DFT results

InGa7Se7S (P3m1), +2% uniaxial strain along [11-20] | PBE+D3(BJ) | harmonic mean of the directional hole effective masses 0.197 mₑ | strain energy Es 2.358 meV atom⁻¹ | uniaxial tensile stress (negative in compression) 1.536 GPa
F6HgPt (R-3m, no. 166) | DFT-PBEsol (remark: doubtful) | harmonic mean of the directional hole effective masses 4.029 mₑ